Calculated properties

| Compound | Space group | System | Method | Result |
|---|---|---|---|---|
| LiFe$_2$Pd$_3$Al$_6$ | P-3m1, trigonal | - | r2SCAN meta-GGA | E$_f$ -0.57 eV per atom |
| Cu3HfO5 | P21 | - | r2SCAN meta-GGA | ρ 7.56 g/cc; energy relative to the most stable decomposition products 54 meV atom⁻¹; E$_{coh}$ per atom 5.31 eV per atom |
| ScIrO$_4$ | P2$_1$/c, monoclinic | - | r2SCAN meta-GGA | rigidity modulus 74 GPa; modulus of elasticity 196 GPa |
| BeSn$_2$N$_2$ | P2$_1$, monoclinic | - | r2SCAN+rVV10 | V/N 14.9 A^3/atom |
| TiTaO$_4$ | Pmma, orthorhombic | - | r2SCAN+U | V/N 12.6 A^3/atom |
| silicon tetrabromide (SiBr$_4$) | Pbcn, orthorhombic | - | r2SCAN meta-GGA | net magnetic moment μ 0.00 μB/atom |
| Au$_4$MoTe$_4$ | P6$_3$/mmc, hexagonal | - | r2SCAN+rVV10 | E$_f$ 0.05 eV per atom |
| NpPd$_2$Sb | P6$_3$/mmc, hexagonal | - | r2SCAN+rVV10 | V/N 20.8 A^3/atom |
| TeSe$_2$ | C2, monoclinic | - | r2SCAN+rVV10 | E$_f$ -0.01 eV per atom |
| Mg3InN3 | P63/mmc | - | r2SCAN meta-GGA | ρ 4.38 g/cc; energy relative to the most stable decomposition products 92 meV atom⁻¹; E$_{coh}$ per atom 3.72 eV per atom |
| GdY3RuI5 | P1 | - | r2SCAN meta-GGA | rigidity modulus 14 GPa; modulus of elasticity 33 GPa |
| Tm2CuO4 | I4/mmm | - | derived from the RPA on the spins' coupling (on r2SCAN+U's orbitals) | ΔE$_{RPA}$ = E(FM) − E(lowest antiparallel order) 252 meV per magnetic atom |
| Mo8Ge | R-3 | no spin | r2SCAN meta-GGA | ρ 10.03 g/cc; E$_{coh}$ per atom 5.44 eV per atom; total DOS at the Fermi energy 0.584 per eV per atom |
| Nd$_2$Pd$_3$Sb$_4$ | P6$_3$/mcm, hexagonal | - | r2SCAN+rVV10 | V/N 24.1 A^3/atom |
| Sr$_2$CoPd$_2$Si | C2/m, monoclinic | - | r2SCAN meta-GGA | incompressibility 73 GPa |
| Ag3InHfO5 | P4mm | - | r2SCAN meta-GGA | V/N 14.5 A^3/atom |